DFT results

According to r²SCAN, yttrium diffusion via vacancies in AlRu in Pm-3m (substitutional on the Al site, paired with V_Al) (remark: this method missed its lab check; a structure wasn't relaxed in its final electronic state; an upper bound; the vacancy wasn't relaxed in its final electronic state) has a diffusion activation energy at constant vacancy concentration of 3.11 eV.

At the r²SCAN level, Zn migration by the vacancy mechanism in Ta2AlC in P63/mmc (on Al's site, paired with a vacancy of Al) (remark: this method missed its lab check) shows a diffusion activation energy at constant vacancy concentration of 0.73 eV.

At the RPBE on r2SCAN geometries level, cadmium diffusion via vacancies in AlRh in Pm-3m (substitutional on the Rh site, paired with V_Rh) (remark: the same calculation in r2SCAN missed its lab check; may not be converged with the cell's size; an upper bound) shows a diffusion activation energy at constant vacancy concentration of 2.91 eV.

At the r²SCAN level, calcium diffusion via vacancies in TaN in P-62m (substitutional on the Ta site, paired with V_Ta) (remark: this method missed its lab check; may not be converged with the cell's size) shows a diffusion activation energy at constant vacancy concentration of 4.23 eV.

According to PBEsol on r2SCAN geometries, Sc migration by the vacancy mechanism in WSi2 in I4/mmm (on W's site, paired with a vacancy of W) (remark: the same calculation in r2SCAN missed its lab check; may not be converged with the cell's size; an upper bound) has a diffusion activation energy at constant vacancy concentration of 6.62 eV.

According to PBEsol on r2SCAN geometries, zinc diffusion via vacancies in NbSi2 in P6222 (substitutional on the Si site, paired with V_Si) (remark: the same calculation in r2SCAN missed its lab check) has a diffusion activation energy at constant vacancy concentration of 0.82 eV.

At the r²SCAN level, niobium diffusion via vacancies in Al3Ru2 in I4/mmm (substitutional on the Al site, paired with V_Al) (remark: this method missed its lab check; a lower, disordered structure isn't counted; an upper bound) shows a diffusion activation energy at constant vacancy concentration of 1.28 eV.

According to RPBE on r2SCAN geometries, antimony diffusion via vacancies in Al3Ni2 in P-3m1 (initial configuration Sb on Ni site plus V(Ni), ground-state pair has Sb shifted to the Al site) (remark: the same calculation in r2SCAN missed its lab check; may not be converged with the cell's size; an upper bound) has a diffusion activation energy at constant vacancy concentration of 1.03 eV.

At the optB86b-vdW on r2SCAN geometries level, Sn migration by the vacancy mechanism in AuAl2 in Fm-3m (on Al's site, paired with a vacancy of Al) (remark: the same calculation in r2SCAN missed its lab check) shows a diffusion activation energy at constant vacancy concentration of 0.56 eV.

At the r²SCAN level, gold diffusion via vacancies in Ti2CN in I41/amd (ordered alloy, substitutional on the Ti site, paired with a Ti vacancy) (remark: this method missed its lab check) shows a diffusion activation energy at constant vacancy concentration of 2.60 eV.

According to optB86b-vdW on r2SCAN geometries, calcium diffusion via vacancies in Ni3Si in Pm-3m (substitutional on the Ni site, paired with V_Ni) (remark: the same calculation in r2SCAN missed its lab check) has a diffusion activation energy at constant vacancy concentration of 0.59 eV.

According to PBEsol on r2SCAN geometries, copper diffusion via vacancies in AlIr in Pm-3m (substitutional on the Ir site, paired with V_Ir) (remark: the same calculation in r2SCAN missed its lab check; may not be converged with the cell's size; an upper bound) has a diffusion activation energy at constant vacancy concentration of 4.57 eV.

According to r²SCAN, osmium diffusion via vacancies in ScAl3 in Pm-3m (substitutional on the Al site, paired with V_Al) (remark: this method missed its lab check) has a diffusion activation energy at constant vacancy concentration of 2.35 eV.

At the optB86b-vdW on r2SCAN geometries level, iron diffusion via vacancies in TaC in Fm-3m (substitutional on the C site, paired with V_C) (remark: the same calculation in r2SCAN missed its lab check) shows a diffusion activation energy at constant vacancy concentration of 2.28 eV.

According to r²SCAN, germanium diffusion via vacancies in ZrC in Fm-3m (substitutional on the Zr site, paired with V_Zr) (remark: this method missed its lab check; a lower path may be missing) has a diffusion activation energy at constant vacancy concentration of 2.01 eV.

At the optB86b-vdW on r2SCAN geometries level, Y migration by the vacancy mechanism in Ti3SiC2 in P63/mmc (on Si's site, paired with a vacancy of Si) (remark: the same calculation in r2SCAN missed its lab check) shows a diffusion activation energy at constant vacancy concentration of 1.02 eV.